| formula | space group | system | method | remark | result |
|---|---|---|---|---|---|
| α-Si3N4 | - | V_{Si} center, direct coordinates 0.08 0.51 0, Wyckoff symbol 6c | HSE | further charges may be stable | (-1/-2) defect level above the top of the valence band 2.09 eV; (-1/-2) defect level below the bottom of the conduction band 4.05 eV; (-2/-3) defect level above the top of the valence band 3.83 eV; (-2/-3) defect level below the bottom of the conduction band 2.31 eV; (-3/-4) defect level above the top of the valence band 3.88 eV; (-3/-4) defect level below the bottom of the conduction band 2.25 eV |
| fergusonite YNbO4 | - | W_{Nb} center | DD-RSH-CAM | - | (+1/0) defect level above the top of the valence band 4.31 eV; (+1/0) defect level below the bottom of the conduction band 2.08 eV; (0/-1) defect level above the top of the valence band 5.16 eV; (0/-1) defect level below the bottom of the conduction band 1.23 eV |
| CuAlS2 | P-4m2 | Gd_{Cu} center | HSE | further charges may be stable; 4f levels left out | (+2/0) defect level above the top of the valence band 1.65 eV; (+2/0) defect level below the bottom of the conduction band 1.11 eV; (0/-2) defect level above the top of the valence band 2.60 eV; (0/-2) defect level below the bottom of the conduction band 0.16 eV |
| Ba3In2O6 | I4/mmm | O_{i} center | r2SCAN with HSE06 band edges | further charges may be stable | (-1/-2) defect level above the top of the valence band 0.75 eV; (-1/-2) defect level below the bottom of the conduction band 1.35 eV |